Relaxed structures from a DFT study of an In dangling bond (backed by two As and two O) near the interface of Al2O3 on In-terminated InAs(001)

They can include metastable forms and reference structures, such as a clean host or a free molecule. Learned potentials proposed many of the starting structures, and made any amorphous part.

A reaction's end (Al62As40H3In48O104, charge +1), relaxed in r2SCAN:
257
Lattice="12.2171 0 0 0 12.2171 0 -0.1269 -0.2775 28.9809" pbc="T T T"
In 3.293 5.45 0.003
O 10.149 10.038 -0.003
In 2.709 0.204 0.324
In 6.302 8.747 0.513
In 11.947 9.028 0.502
In 6.168 3.025 0.615
In 8.931 6.131 0.568
In 9.227 11.839 0.648
As 1.362 4.214 1.427
As 4.412 7.338 1.637
As 1.438 10.608 1.77
As 10.708 1.374 1.892
As 4.4 1.522 1.864
As 7.379 10.618 1.994
As 10.604 7.434 2.083
As 7.518 4.608 2.154
In 0.037 5.815 3.245
In 2.958 8.983 3.207
In 2.816 3.023 3.328
In 9.12 2.946 3.386
In 9.011 9.053 3.422
In 12.199 12.083 3.44
In 5.861 12.164 3.447
In 5.847 6.062 3.5
As 1.443 7.472 4.802
As 7.505 1.438 4.884
As 10.656 4.452 4.901
As 4.382 10.52 4.877
As 10.569 10.589 4.915
As 1.424 1.453 4.95
As 4.337 4.476 4.95
As 7.447 7.574 4.959
In 5.949 2.951 6.407
In 9.028 5.987 6.362
In 12.086 8.982 6.362
In 2.912 12.082 6.431
In 9.008 12.11 6.428
In 12.075 2.925 6.485
In 2.88 6.038 6.486
In 5.937 9.088 6.479
As 7.476 4.494 7.925
As 10.517 7.509 7.935
As 1.352 10.553 7.922
As 4.43 1.416 7.954
As 10.501 1.429 7.984
As 1.337 4.505 8.002
As 4.431 7.541 8.014
As 7.462 10.623 7.991
In 12.038 12.082 9.446
In 5.942 -0.068 9.53
In 2.887 2.96 9.462
In 8.966 2.979 9.487
In 5.95 5.972 9.514
In 11.973 5.978 9.525
In 8.978 9.039 9.463
In 2.894 9.094 9.491
As 1.318 1.444 10.968
As 4.404 4.434 11.046
As 1.326 7.546 10.954
As 7.468 7.513 11.042
As 4.386 10.642 11.049
As 10.494 10.59 10.977
As 7.433 1.507 11.061
As 10.448 4.457 11.113
In 8.98 -0.07 12.479
In 2.85 0.002 12.537
In 2.791 5.976 12.462
In 5.871 9.012 12.52
In 12.067 9.094 12.474
In 11.973 2.851 12.572
In 5.879 2.938 12.676
In 8.95 6.023 12.662
As 1.331 4.389 14.035
As 10.658 7.543 14.047
As 4.203 7.568 13.984
As 7.398 10.643 13.953
As 1.177 10.82 13.995
As 10.493 1.311 14.193
As 4.372 1.367 14.242
As 7.27 4.579 14.24
In 9.274 9.432 15.263
In 8.686 2.716 15.446
In 2.82 9.419 15.378
In 3.09 3.213 15.589
In -0.009 5.946 15.618
In 5.538 6.078 15.745
In 5.886 11.932 15.73
H 8.962 6.172 15.755
In 11.891 12.003 15.934
H 8.34 6.535 15.952
O 7.192 1.405 16.143
O 4.654 10.11 16.17
O 11.075 10.062 16.293
O 6.803 7.922 16.503
O 3.964 4.839 16.558
O 10.75 5.378 16.847
O 1.539 6.634 16.961
Al 5.295 8.72 17.044
O 1.387 -0.016 17.223
O 8.335 10.194 17.182
O 4.367 7.263 17.269
O 2.36 2.548 17.434
O 1.82 9.484 17.391
O 9.194 2.898 17.455
O 9.561 8.007 17.53
O 11.533 1.413 17.653
Al 3.148 5.993 17.722
Al 9.579 6.196 17.783
Al 7.817 8.595 17.801
Al 10.815 9.27 17.843
Al 7.182 1.316 17.889
O 6.007 0.02 17.999
Al 1.017 1.52 18.038
Al 1.357 7.963 18.1
O 8.016 5.408 18.2
Al 1.953 10.985 18.341
O 8.702 0.626 18.522
O 5.993 9.51 18.47
Al 8.776 11.125 18.589
Al 10.132 1.852 18.663
Al 8.278 3.771 18.669
O 6.796 2.783 18.796
O 10.505 10.728 18.802
O 12.022 8.426 18.867
O 3.519 11.147 18.936
O 2.625 4.772 19.046
Al 5.198 11.048 18.971
Al 2.894 3.033 19.07
O 2.586 7.319 19.166
O 7.627 7.74 19.346
O 5.449 5.099 19.477
O 10.131 6.14 19.456
O 1.623 1.927 19.709
Al 6.494 6.413 19.762
O 0.875 11.436 19.814
O 9.302 3.064 19.942
O 11.804 3.496 19.883
O 8.134 10.186 19.908
O 4.269 2.557 20.097
Al 5.786 3.527 20.071
Al 11.313 11.509 20.151
O 10.74 0.957 20.257
Al 11.19 5.02 20.329
O 0.311 6.191 20.307
O 5.355 7.754 20.308
Al 6.637 9.078 20.276
Al 1.934 5.537 20.501
Al 3.641 7.813 20.48
Al 11.65 7.767 20.544
O 5.618 10.631 20.728
Al 9.128 6.63 20.868
O 9.935 8.183 21.039
Al 0.612 2.72 21.091
O 7.523 6.051 21.204
O 3.037 9.307 21.21
Al 1.68 -0.119 21.323
Al 10.042 2.246 21.344
Al 9.007 9.745 21.436
O 3.099 6.454 21.467
O 10.675 10.567 21.505
O 3.431 -0.032 21.559
O 6.01 1.017 21.618
Al 4.285 1.556 21.63
O 6.739 3.551 21.572
O 1.629 4.141 21.631
O 10.229 5.475 21.778
O 0.313 8.254 21.948
Al 4.157 10.524 21.909
O 7.419 8.82 21.969
O 1.055 1.284 22.116
O 8.357 11.195 22.319
Al 6.661 11.698 22.272
O 11.368 2.769 22.397
O 0.929 10.884 22.382
O 8.827 1.7 22.474
Al 1.715 9.274 22.461
Al 7.085 2.136 22.599
Al 7.097 5.154 22.678
O 3.954 2.613 22.938
Al 4.037 6.381 22.938
O 5.293 5.146 22.958
O 4.849 7.897 23.105
Al 11.52 10.764 23.066
O 5.422 10.867 23.154
Al 1.433 4.566 23.374
Al 6.553 8.153 23.392
Al 9.033 0.171 23.51
O 10.923 0.206 23.504
O 8.538 4.437 23.466
O 0.079 5.635 23.485
Al 0.037 1.577 23.571
Al 10.382 5.196 23.576
O 3.075 10.341 23.566
O 7.176 0.538 23.792
Al 0.038 7.491 23.782
O 1.813 8.204 23.831
Al 4.85 3.711 23.901
O 2.829 5.537 24.013
O 7.234 6.614 23.964
O 6.455 2.876 24.163
O 11.559 9.396 24.165
O 1.02 3.099 24.259
O 10.419 6.876 24.258
Al 4.306 11.286 24.418
O 4.542 0.661 25.03
Al 8.358 3.615 25.038
O 6.597 9.069 24.976
Al 2.713 9.158 25.046
O 8.977 11.311 24.975
O 0.76 0.833 25.195
O 10.151 4.095 25.184
Al 6.538 1.26 25.339
O 4.554 4.528 25.512
Al 7.518 10.452 25.56
Al 3.411 5.922 25.692
O 0.348 7.527 25.676
O 3.612 7.723 25.74
O 8.232 1.993 25.847
Al 7.357 6.399 25.764
O 4.242 10.145 25.768
Al 1.347 2.422 25.855
Al 12.021 9.292 25.904
Al 10.483 6.961 26.011
O 1.483 10.124 26.006
O 7.315 4.615 26.121
Al 5.235 8.415 26.19
O 6.484 11.729 26.234
O 11.433 10.94 26.424
Al 0.75 11.763 26.419
O 8.781 7.108 26.495
Al 4.138 1.391 26.596
O 5.889 6.852 26.564
Al 9.744 11.154 26.595
O 5.68 2.254 26.662
O 2.823 2.415 26.675
Al 10.947 4.011 26.75
Al 5.711 4.054 26.752
O 10.746 8.48 26.938
O 0.216 3.108 26.98
O 2.296 5.64 27.029
O 11.397 5.701 26.989
O 8.441 9.961 26.957
Al 0.759 6.58 27.145
Al 5.126 10.976 27.11
Al 8.746 1.805 27.574
O 4.063 -0.017 27.724
O 9.513 0.222 27.715
O 5.518 9.394 27.725
O 10.083 2.921 27.846
Al 9.112 8.568 27.784
O 0.998 0.386 27.977
H 9.098 5.018 28.102
O 5.035 4.268 28.371
O 0.938 7.555 28.53
O 7.553 1.664 28.805
In 11.941 2.073 28.793
O 8.016 7.742 28.942

A reaction's end (Al62As40H3In48O104, charge +1), relaxed in HSE06:
257
Lattice="12.2171 0 0 0 12.2171 0 -0.1269 -0.2775 28.9809" pbc="T T T"
In 3.306 5.49 0.027
O 10.161 10.029 0.007
In 2.71 0.216 0.32
In 6.318 8.789 0.512
In 11.95 9.03 0.542
In 6.162 3.073 0.639
In 8.94 6.166 0.592
In 9.275 11.826 0.657
As 1.387 4.239 1.451
As 4.442 7.37 1.653
As 1.452 10.623 1.781
As 10.724 1.388 1.894
As 4.405 1.536 1.862
As 7.41 10.637 2.005
As 10.608 7.453 2.12
As 7.533 4.636 2.172
In 2.979 9.005 3.216
In 2.84 3.034 3.335
In 0.055 5.833 3.257
In 5.881 -0.03 3.436
In 9.133 2.959 3.387
In 9.027 9.077 3.449
In 0.001 12.103 3.443
In 5.869 6.089 3.515
As 1.468 7.489 4.807
As 1.447 1.467 4.949
As 7.523 1.452 4.884
As 10.676 4.46 4.897
As 4.412 10.543 4.872
As 10.594 10.611 4.924
As 4.363 4.49 4.95
As 7.476 7.587 4.969
In 5.973 2.968 6.407
In 9.056 5.992 6.361
In 12.113 8.998 6.361
In 2.94 12.101 6.422
In 9.028 12.128 6.428
In 12.101 2.94 6.477
In 2.908 6.05 6.482
In 5.977 9.118 6.465
As 4.458 1.428 7.95
As 7.512 4.495 7.924
As 10.541 7.519 7.925
As 1.386 10.569 7.909
As 10.527 1.446 7.972
As 1.367 4.511 7.992
As 4.498 7.545 7.979
As 7.484 10.646 7.996
In 9.002 9.046 9.449
In 2.974 9.11 9.425
In 12.064 12.1 9.423
In 5.968 -0.041 9.539
In 2.918 2.97 9.454
In 8.991 2.975 9.489
In 6.001 5.986 9.504
In 11.991 5.977 9.504
As 1.423 7.537 10.843
As 10.519 10.603 10.945
As 1.34 1.456 10.951
As 4.459 4.438 11.022
As 7.513 7.518 11.048
As 4.406 10.656 11.04
As 7.461 1.52 11.083
As 10.468 4.458 11.103
In -0.011 9.128 12.318
In 2.821 5.966 12.402
In 8.998 -0.087 12.481
In 2.874 0.029 12.525
In 5.917 9.044 12.492
In 11.991 2.852 12.559
In 5.937 3.001 12.697
In 9.024 6.052 12.679
As 10.914 7.509 13.856
As 4.168 7.609 13.932
As 1.136 10.875 13.945
As 1.395 4.366 13.987
As 7.466 10.603 13.993
As 10.491 1.318 14.179
As 4.414 1.374 14.219
As 7.308 4.668 14.294
In 9.427 9.246 15.097
In 2.773 9.482 15.302
In 8.659 2.71 15.417
In 0.084 5.958 15.548
In 3.036 3.123 15.602
H 6.757 8.505 15.578
In 5.334 6.001 15.667
In 5.878 11.914 15.728
H 8.563 7.76 15.755
In 11.811 11.978 15.952
O 7.167 1.39 16.097
O 4.571 10.13 16.144
O 11.087 9.997 16.311
O 6.518 8.084 16.416
O 3.861 4.788 16.56
O 10.86 5.286 16.723
O 1.533 6.659 16.99
O 1.315 -0.025 17.193
Al 5.04 8.79 17.193
O 8.356 9.98 17.192
O 4.337 7.194 17.289
O 9.13 2.756 17.424
O 1.95 9.501 17.434
O 2.302 2.528 17.462
Al 8.039 8.273 17.488
O 11.486 1.367 17.677
Al 3.098 5.957 17.747
O 9.774 7.826 17.737
Al 7.201 1.315 17.847
Al 9.759 6.029 17.764
O 8.143 5.336 17.88
Al 10.829 9.234 17.878
O 5.987 0.034 17.969
Al 0.964 1.493 18.074
Al 1.403 7.997 18.122
Al 1.926 11.034 18.343
O 8.66 0.501 18.472
Al 8.707 10.992 18.545
Al 8.297 3.767 18.593
O 5.573 9.593 18.61
Al 10.049 1.732 18.657
O 6.803 2.782 18.77
O 10.451 10.673 18.818
O 12.105 8.491 18.919
O 7.365 7.75 19.036
Al 5.077 11.218 19.04
O 3.412 11.479 18.994
Al 2.868 3.009 19.091
O 2.606 4.756 19.079
O 2.582 7.306 19.213
O 5.515 5.097 19.447
O 10.055 5.856 19.484
O 1.614 1.894 19.743
Al 6.416 6.479 19.814
O 0.815 11.443 19.798
O 9.281 2.991 19.886
O 11.813 3.454 19.935
O 8.052 10.159 19.907
O 4.266 2.581 20.107
Al 5.811 3.521 20.058
Al 6.549 9.125 20.15
Al 11.258 11.459 20.159
O 10.685 0.897 20.258
O 0.286 6.211 20.318
Al 11.241 4.971 20.409
O 5.32 7.761 20.423
Al 1.922 5.558 20.521
Al 3.61 7.836 20.538
Al 11.685 7.821 20.568
O 5.59 10.746 20.769
Al 9.206 6.507 20.912
O 9.918 8.107 20.951
Al 0.617 2.708 21.142
O 7.549 6.082 21.162
O 3.024 9.352 21.225
Al 1.662 -0.094 21.283
Al 10.041 2.225 21.312
Al 8.93 9.705 21.409
O 3.072 6.469 21.508
O 10.625 10.493 21.507
O 3.404 0.012 21.615
O 5.987 1.06 21.635
O 6.749 3.577 21.571
Al 4.268 1.595 21.659
O 1.599 4.167 21.656
O 10.28 5.427 21.848
O 7.37 8.802 21.91
Al 4.133 10.576 21.939
O 0.314 8.266 21.99
O 1.055 1.28 22.144
Al 6.622 11.706 22.241
O 0.894 10.898 22.344
O 8.314 11.178 22.309
O 11.35 2.733 22.403
O 8.818 1.699 22.451
Al 1.708 9.316 22.497
Al 7.086 2.153 22.601
Al 7.1 5.18 22.665
O 3.943 2.665 22.953
O 5.298 5.173 22.956
Al 4.026 6.394 22.97
Al 11.493 10.746 23.049
O 4.816 7.91 23.167
O 5.405 10.884 23.177
Al 1.437 4.572 23.409
Al 6.528 8.176 23.368
Al 9.005 0.161 23.478
O 10.9 0.182 23.48
O 8.528 4.468 23.482
O 0.093 5.647 23.547
Al 0.01 1.556 23.576
Al 10.399 5.202 23.642
O 3.043 10.377 23.587
O 7.168 0.559 23.784
Al 0.051 7.506 23.821
Al 4.86 3.743 23.91
O 7.236 6.644 23.936
O 1.815 8.23 23.851
O 2.832 5.548 24.047
O 6.46 2.9 24.165
O 11.566 9.408 24.18
O 1.001 3.097 24.263
O 10.43 6.893 24.28
Al 4.292 11.303 24.432
O 4.537 0.675 25.033
Al 8.332 3.633 25.043
O 6.593 9.085 24.964
O 8.959 11.327 24.966
Al 2.693 9.18 25.078
O 0.705 0.845 25.214
O 10.134 4.116 25.205
Al 6.534 1.275 25.335
O 4.553 4.546 25.523
Al 7.507 10.463 25.554
Al 3.426 5.951 25.722
Al 7.345 6.422 25.739
O 0.366 7.558 25.702
O 3.589 7.753 25.777
O 4.229 10.16 25.776
O 8.219 2.018 25.858
Al 1.323 2.426 25.859
Al 12.008 9.31 25.92
Al 10.471 6.971 26.03
O 1.463 10.153 26.03
O 7.304 4.641 26.125
Al 5.226 8.438 26.171
O 6.476 11.74 26.229
O 11.408 10.953 26.446
Al 0.72 11.781 26.44
O 5.866 6.866 26.52
O 8.766 7.119 26.491
Al 4.134 1.4 26.594
Al 9.719 11.183 26.583
O 5.667 2.269 26.651
O 2.8 2.393 26.668
Al 10.942 4.027 26.765
Al 5.708 4.064 26.758
O 10.735 8.486 26.939
O 8.44 9.973 26.948
O 0.216 3.133 26.995
O 11.404 5.716 26.987
O 2.312 5.674 27.065
Al 5.125 10.989 27.107
Al 0.761 6.603 27.162
Al 8.733 1.83 27.584
O 4.065 -0.008 27.73
O 9.464 0.227 27.725
O 5.523 9.407 27.717
Al 9.111 8.585 27.782
O 10.093 2.921 27.852
O 0.987 0.403 27.997
H 9.167 5.049 28.141
O 5.03 4.284 28.376
O 0.917 7.562 28.556
O 7.538 1.753 28.804
In 11.953 2.11 28.807
O 8.017 7.757 28.941

A reaction's end (Al62As40H3In48O104, charge +1), relaxed in HSE06:
257
Lattice="12.2171 0 0 0 12.2171 0 -0.1269 -0.2775 28.9809" pbc="T T T"
In 3.295 5.491 0.018
In 2.679 0.2 0.31
In 6.323 8.768 0.497
In 6.157 3.063 0.634
In 8.962 6.156 0.614
In 11.955 9.051 0.563
In 9.284 11.802 0.659
As 1.387 4.233 1.448
As 4.454 7.359 1.664
As 1.46 10.622 1.809
As 10.739 1.382 1.878
As 4.406 1.514 1.852
As 7.422 10.613 2.007
As 10.622 7.462 2.137
As 7.54 4.62 2.173
In 3.008 9.006 3.242
In 2.863 3.033 3.335
In 0.075 5.839 3.277
In 5.904 -0.034 3.441
In 9.154 2.958 3.396
In 5.894 6.081 3.53
In 9.036 9.075 3.483
In 0.013 12.118 3.463
As 1.493 7.49 4.83
As 7.55 1.446 4.898
As 10.701 4.459 4.916
As 4.443 10.546 4.898
As 10.619 10.611 4.944
As 1.476 1.472 4.966
As 4.39 4.482 4.965
As 7.494 7.579 5.004
In 6.01 2.968 6.434
In 9.102 6.006 6.401
In 12.142 9.006 6.395
In 12.142 2.951 6.504
In 2.951 6.056 6.503
In 5.989 9.107 6.511
In 2.975 12.111 6.455
In 9.062 12.131 6.456
As 7.545 4.511 7.95
As 1.423 10.573 7.944
As 4.5 1.432 7.99
As 10.577 1.445 7.996
As 1.427 4.514 8.021
As 10.596 7.523 7.981
As 4.497 7.554 8.044
As 7.53 10.63 8.016
In 2.984 2.997 9.511
In 9.054 3 9.496
In 6.038 5.999 9.549
In 2.962 9.116 9.519
In 9.039 9.051 9.509
In 12.116 12.106 9.469
In 6.015 -0.067 9.56
In 12.101 6.005 9.554
As 1.42 1.451 10.993
As 1.443 7.56 11.016
As 10.57 10.617 10.998
As 7.522 1.524 11.055
As 10.592 4.443 11.107
As 4.498 4.478 11.099
As 7.535 7.536 11.1
As 4.462 10.642 11.088
In 9.076 -0.015 12.495
In 12.156 9.126 12.485
In 2.941 0.014 12.576
In 12.1 2.852 12.612
In 9.103 6.006 12.623
In 2.971 6.077 12.574
In 5.863 8.974 12.613
In 6.008 2.964 12.686
As 7.434 10.72 13.931
As 1.472 4.418 14.044
As 10.712 7.597 14.047
As 1.28 10.81 14.029
As 10.616 1.307 14.229
As 7.501 4.527 14.219
H 7.746 7.506 14.159
As 4.501 1.393 14.258
As 4.43 7.453 14.257
H 7.307 7.744 14.718
In 9.316 9.529 15.216
In 2.94 9.389 15.364
In 8.869 2.729 15.545
In 0.061 5.987 15.533
In 3.248 3.255 15.593
In 6 11.97 15.781
In 11.981 11.973 15.962
O 7.32 1.46 16.215
In 6.147 5.754 16.204
O 4.725 10.113 16.254
O 11.073 10.062 16.311
O 4.202 4.864 16.594
O 10.754 5.467 16.686
O 6.711 7.797 16.694
O 1.587 6.621 16.938
Al 5.212 8.655 17.138
O 1.517 -0.011 17.196
O 8.363 10.14 17.194
O 2.463 2.6 17.425
O 1.843 9.473 17.395
O 9.412 2.988 17.55
O 7.885 5.275 17.471
Al 9.466 6.141 17.531
Al 3.18 5.944 17.613
O 4.17 7.384 17.646
O 9.471 7.932 17.573
O 11.653 1.357 17.661
Al 10.722 9.234 17.827
Al 7.762 8.59 17.908
O 6.127 0.041 18.045
Al 7.309 1.366 17.956
Al 1.142 1.522 17.999
Al 1.314 7.96 18.058
Al 2.006 10.97 18.327
O 6.03 9.49 18.511
O 8.803 0.651 18.565
Al 8.422 3.949 18.65
Al 8.777 11.144 18.576
Al 10.368 1.987 18.746
O 6.956 2.873 18.813
O 11.937 8.362 18.781
O 10.486 10.689 18.808
O 3.568 11.141 18.936
O 2.622 4.852 19.002
Al 5.245 11.064 18.95
Al 2.931 3.115 19.077
O 9.534 5.568 19.263
O 5.548 5.093 19.418
O 2.161 7.351 19.44
O 7.536 7.6 19.417
O 1.684 1.963 19.678
O 11.731 3.347 19.67
O 8.123 10.101 19.85
O 0.883 11.433 19.776
Al 6.248 6.499 20.006
O 4.322 2.603 20.069
O 9.344 3.128 20.055
Al 5.869 3.527 20.061
Al 11.317 11.465 20.134
Al 10.869 4.768 20.242
O -0.037 6.032 20.161
O 10.767 0.917 20.303
Al 6.579 9.104 20.315
Al 1.745 5.667 20.378
O 5.202 7.856 20.389
Al 11.627 7.711 20.482
Al 3.468 7.832 20.499
Al 8.935 6.585 20.72
O 5.623 10.669 20.73
O 9.884 8.074 20.819
Al 0.56 2.711 20.986
O 2.977 9.358 21.214
Al 1.654 -0.11 21.291
O 7.369 6.08 21.315
Al 9.977 2.14 21.384
Al 8.984 9.694 21.385
O 3.399 -0.003 21.534
O 1.489 4.193 21.504
O 3.031 6.41 21.457
O 10.642 10.488 21.475
O 5.975 1.021 21.629
Al 4.262 1.586 21.601
O 6.716 3.546 21.609
O 10.059 5.478 21.689
O 0.297 8.193 21.88
Al 4.111 10.56 21.885
O 1.001 1.297 22.049
O 7.398 8.794 21.968
O 11.322 2.791 22.312
O 0.868 10.896 22.334
O 8.32 11.172 22.27
Al 6.621 11.688 22.261
Al 1.646 9.288 22.436
O 8.765 1.662 22.512
Al 7.033 2.125 22.629
Al 7.03 5.126 22.757
O 3.871 2.621 22.905
Al 3.961 6.356 22.931
O 5.223 5.122 22.97
Al 11.469 10.77 23.033
O 4.812 7.848 23.124
O 5.376 10.847 23.132
Al 1.35 4.569 23.272
O 10.866 0.206 23.446
O -0.005 5.638 23.403
Al 6.51 8.117 23.406
Al 8.971 0.122 23.512
Al -0.004 1.592 23.507
O 8.489 4.413 23.493
Al 10.3 5.228 23.501
O 3.02 10.364 23.557
Al -0.006 7.481 23.744
O 7.13 0.495 23.801
O 1.771 8.207 23.788
Al 4.766 3.688 23.901
O 2.743 5.507 23.998
O 7.177 6.586 24.013
O 11.544 9.388 24.102
O 6.362 2.841 24.165
O 0.953 3.106 24.185
O 10.368 6.89 24.213
Al 4.277 11.263 24.407
O 4.513 0.634 25.014
O 6.553 9.058 24.972
Al 2.668 9.152 25.014
O 8.94 11.267 24.973
O 0.693 0.846 25.147
Al 8.355 3.624 25.081
O 10.121 4.128 25.182
Al 6.49 1.25 25.336
O 4.495 4.529 25.511
O 0.319 7.525 25.629
Al 7.471 10.434 25.571
Al 3.337 5.909 25.674
O 3.565 7.709 25.709
O 8.192 1.99 25.839
Al 1.295 2.433 25.786
Al 7.305 6.384 25.804
O 4.201 10.122 25.755
Al 11.985 9.295 25.851
Al 10.442 6.95 25.966
O 1.438 10.132 25.961
O 7.263 4.597 26.14
Al 5.182 8.405 26.186
O 6.441 11.714 26.235
O 11.395 10.95 26.37
Al 0.708 11.775 26.378
O 8.754 7.065 26.502
Al 4.089 1.368 26.567
O 2.779 2.394 26.577
O 5.851 6.863 26.6
Al 9.707 11.11 26.607
O 5.622 2.234 26.651
Al 5.652 4.028 26.745
Al 10.934 4.025 26.734
O 10.681 8.499 26.826
O 0.211 3.133 26.948
O 11.376 5.719 26.963
O 8.386 9.938 26.968
O 2.264 5.675 27.052
Al 0.721 6.615 27.125
Al 5.077 10.965 27.095
Al 8.724 1.796 27.566
O 4.009 -0.031 27.704
O 9.444 0.188 27.714
O 5.464 9.391 27.726
O 10.091 2.888 27.8
Al 9.105 8.546 27.754
O 0.975 0.385 27.946
H 9.21 5.019 28.181
O 4.994 4.256 28.369
O 0.876 7.633 28.474
O 7.532 1.751 28.786
In 11.951 2.096 28.762
O 8.035 7.742 28.949
O 10.063 9.754 28.912
